Simulation summary

formula; symmetry; system; method; E_vac − E_VBM [eV]; experiment
BaTi(PO₄)₂; C2/m, monoclinic; (112̄) facet; r²SCAN; 7.42; -
wurtzite GaSb; -; (101̄0) facet; r²SCAN+rVV10; 4.64; GaSb (F-43m): ionisation energy = 4.91 eV
Ba₅Ru₂O₉I₂; R3m, rhombohedral; (0001) facet; r²SCAN+rVV10; 5.42; -
KBaWN3; Cmce; (010) surface; r²SCAN; 2.94; -